Computed values

Task: estimate the DFT-LDA result for a (11-20)-oriented slab of HgIn (≈7 Å thick, Hg → Tl substitution at the outermost Hg sites) (remark: doubtful).
Answer: DOS within ~0.2 eV of E_F 0.514 states/eV per atom

Task: estimate the DFT (PBE) result for Au2Ag7In2Sn (Amm2).
Answer: ΔE_f 0.02 eV per atom

Q: What does PBE+D3(BJ) give for a two-dimensional crystal of ZrPI (P3m1) (3-layer stack)?
A: The average nearest-neighbor distance ⟨d_NN⟩ is 2.696 Å, the distance between the outermost atomic planes is 15.93 Å and the average interlayer distance d is 6.314 Å.

Q: What does DFT (PBE) give for a neutral C vacancy (site 4 of 5) in SnSi4C5 (R3m) (40-atom cell, from the pure elements)?
A: The energy of formation is 2.95 eV.

Q: What does WC give for HfSiC2 (P6_3mc)?
A: The theoretical largest spacing between adjacent energy levels near the Fermi level is 0.972 eV and the theoretical energy of the lowest unoccupied state relative to the highest occupied state is 0.972 eV.

Q: What does PET-OMat-S (machine-learned potential) give for the (010) facet of Al2B3P5 (Cm) (5.1 Å thick layer)?
A: The surface energy is 1.05 J/m2.

Q: What does DFT (PBEsol) give for the (0001) facet of Mn3Fe4 (R-3m) (5.6 Å thick layer) (remark: doubtful)?
A: The surface energy is 2.60 J/m2.

Task: estimate the GFN1-xTB (tight binding) result for B6P4SbAs (C222).
Answer: K_0 153 GPa

Task: estimate the PET-OMat-S (machine-learned potential) result for TaCrAlC (P-3m1).
Answer: C44 129.7 GPa and ν_VRH 0.230

Task: estimate the PET-OMAD-S (machine-learned potential) result for a Zr atom occupying a Nb lattice site in TaNbO5 (P2/m) (site fraction 1/4).
Answer: ΔE_sub -0.14 eV

Q: What does DFT (PBEsol) give for a neutral Li vacancy defect (10-fold site) in Li2CdSnGe2 (R3m) (24-atom host supercell, chemical potentials taken from the elemental phases)?
A: The energy of formation is 1.15 eV.

Q: What does SevenNet-0 (machine-learned potential) give for Sc2AlGaSiO8 (Cm)?
A: The K_0 is 151 GPa.

Task: estimate the DFT (PBEsol) result for a N atom occupying an O lattice site (site 3 of 5) in Sc2GeSiO7 (Cm) (14.3% N doping).
Answer: total spin moment per cell 1 μB and largest single-site spin moment (m_max) 0.494 μB

Q: What does DFT (PBEsol) give for the (010) facet of Ti2CN (Cmmm) (17.0 Å thick layer)?
A: The work function Φ is 3.58 eV.

Q: What does PBE+D3(BJ) give for Bi2Sb2SeTe5 (C2/m)?
A: The average volume per atom is 31.7 Å^3/atom.

Task: estimate the DFT (r2SCAN) result for the (100) facet of WMoGe2Si2 (Cmmm) (4.7 Å thick layer).
Answer: theoretical band gap E_g 0.00 eV

Q: What does DFT (PBEsol) give for the (11-20) facet of MoP (molybdenum monophosphide) (P-6m2) (9.6 Å thick layer)?
A: The surface energy is 2.72 J/m2.

Q: What does DFT-LDA give for Mg3Al3Cd (Cm)?
A: The mean separation ⟨d⟩ between aluminum and its 12 closest neighbors is 2.962 Å and the mean separation ⟨d⟩ between cadmium and its 12 closest neighbors is 3.023 Å.

Task: estimate the r²SCAN+D3(BJ) result for the (11-20) facet of h-magnesia (8.8 Å thick layer).
Answer: valence band maximum below the vacuum level 5.54 eV
Experimentally, MgO (Fm-3m) has an ionisation energy of 9.1 eV (UPS).

Q: What does DFT (PBEsol) give for a neutral Al-on-Y antisite in Y2Ni8GaAl (Cmmm) (36-atom cell)?
A: The mean outward NN displacement Δr around the defect is -0.058 Å and the maximum displacement of a host atom from its unrelaxed position is 0.240 Å.

Q: What does PET-OMat-S (machine-learned potential) give for a neutral P vacancy defect in marcasite-type ruthenium diphosphide (Pnnm) (24-atom simulation cell, P-rich chemical potentials)?
A: The energy of formation is 3.22 eV.

Q: What does DFT (PBEsol) give for Ag2InSn (P4/mmm)?
A: The lattice parameter along the a axis is 4.382 Å and the cell length c is 4.240 Å.

Q: What does SevenNet-0 (machine-learned potential) give for Na5Li3HfO6 (R3)?
A: The average volume per atom is 12.2 Å^3/atom.

Q: What does DFT (PBEsol) give for KRbAgAlF6 (F-43m)?
A: The ΔE_f is -2.78 eV per atom.